When a pair made of boron at the aluminum position and scandium at the aluminum position (BAl–ScAl) in AlN (net charge +1, electron spin 1/2, roughly Cs local symmetry) is calculated with HSE06 hybrid DFT, the net spin on all the Al atoms is 0.01 electrons, the net spin on all the B atoms is 0.00 electrons, the net spin on all the N atoms is 0.99 electrons and the net spin on all the Sc atoms is 0.00 electrons. We ran DD-PBE0 on HSE06 geometries on a pair made of aluminum at the tin position and niobium at the tin position (AlSn–NbSn) in rutile SnO$_2$ (net charge +1, electron spin 1/2, roughly Cs local symmetry) and found that its net spin on all the Al atoms is -0.01 electrons, its net spin on all the Nb atoms is 0.00 electrons, its net spin on all the O atoms is 1.02 electrons and its net spin on all the Sn atoms is -0.01 electrons. We ran r²SCAN on HSE06 geometries on Ge on Al's site next to La on Al's site in α-Al2O3 (R-3c) (charge +2, spin 1/2, about C1 symmetry) and found that its net spin on all the Al atoms is -0.01 electrons, its net spin on all the Ge atoms is 0.00 electrons, its net spin on all the La atoms is 0.03 electrons and its net spin on all the O atoms is 0.98 electrons. We ran DD-PBE0 on HSE06 geometries on a pair made of aluminum on a lattice site and boron on a lattice site (AlC–BC) in diamond (C) (net charge +1, electron spin 1/2, roughly Cs local symmetry) (remark: probably depends on the cell's size) and found that its net spin on all the Al atoms is 0.05 electrons, its net spin on all the B atoms is 0.00 electrons and its net spin on all the C atoms is 0.95 electrons. When a pair made of aluminum at the silicon position and nitrogen at the oxygen position (AlSi–NO) in zircon-type ZrSiO$_4$ (+3 charge state, S = 1/2, symmetry close to C1) is calculated with HSE06 hybrid DFT, the net spin on all the Al atoms is 0.00 electrons, the net spin on all the N atoms is 0.70 electrons, the net spin on all the O atoms is 0.27 electrons, the net spin on all the Si atoms is 0.00 electrons and the net spin on all the Zr atoms is 0.03 electrons. When a pair made of aluminum at the boron position and aluminum at the boron position (AlB–AlB) in h-BN (P6$_3$/mmc) (charge state +1, total spin S = 1/2, near-C2 symmetry, experimental lattice constants) is calculated with PBEsol on HSE06 geometries, the net spin on all the Al atoms is 0.01 electrons, the net spin on all the B atoms is 0.04 electrons and the net spin on all the N atoms is 0.95 electrons. When a pair made of aluminum at the silicon position and phosphorus at the silicon position (AlSi–PSi) in hafnon (HfSiO$_4$) (-1 charge state, S = 1/2, symmetry close to C1) is calculated with r²SCAN on HSE06 geometries (remark: this charge is never the stable one), the net spin on all the Al atoms is 0.00 electrons, the net spin on all the Hf atoms is 0.05 electrons, the net spin on all the O atoms is 0.47 electrons, the net spin on all the P atoms is 0.48 electrons and the net spin on all the Si atoms is 0.01 electrons. We ran PBEsol on HSE06 geometries on aluminum at the yttrium position (AlY) in bixbyite Y$_2$O$_3$ (Q = +2, S = 1, Y site, CN 6, avg. d(Y–O) = 2.28 Å, ~C2) and found that its net spin on all the Al atoms is -0.01 electrons, its net spin on all the O atoms is 2.06 electrons and its net spin on all the Y atoms is -0.05 electrons. We ran HSE06 hybrid DFT on a pair made of aluminum at the zirconium position and a hydrogen interstitial defect (Al$_{Zr}$–H$_{i}$) in ordered Hf$_{0.5}$Zr$_{0.5}$O$_2$ (Pc) (polar orthorhombic, layer-by-layer Hf/Zr ordering on (001), defect charge -1, total spin 1/2, defect point group ≈ C1) (remark: this charge is never the stable one) and found that its net spin on all the Al atoms is 0.00 electrons, its net spin on all the H atoms is 0.01 electrons, its net spin on all the Hf atoms is 0.14 electrons, its net spin on all the O atoms is 0.31 electrons and its net spin on all the Zr atoms is 0.54 electrons. When a pair made of aluminum at the gallium position and titanium at the gallium position (AlGa–TiGa) in monoclinic Ga$_2$O$_3$ (0 charge state, spin-1/2, at Ga sites with 6 and 6 O neighbors at average distances of 2.00 and 2.00 Å respectively, near-C1 symmetry) is calculated with DD-PBE0 on HSE06 geometries, the net spin on all the Al atoms is 0.00 electrons, the net spin on all the Ga atoms is 0.01 electrons, the net spin on all the O atoms is 0.08 electrons and the net spin on all the Ti atoms is 0.91 electrons. We ran HSE06 hybrid DFT on a pair made of aluminum at the germanium position and aluminum at the germanium position (AlGe–AlGe) in α-quartz GeO$_2$ (P3$_1$21) (-1 charge state, S = 1/2, symmetry close to C1) and found that its net spin on all the Al atoms is -0.01 electrons, its net spin on all the Ge atoms is 0.00 electrons and its net spin on all the O atoms is 1.01 electrons. We ran HSE06 hybrid DFT on Al on Si's site next to S on O's site in α-quartz SiO2 (P3221) (charge 0, spin 1/2, about C1 symmetry) and found that its net spin on all the Al atoms is -0.01 electrons, its net spin on all the O atoms is 0.16 electrons, its net spin on all the S atoms is 0.84 electrons and its net spin on all the Si atoms is 0.01 electrons.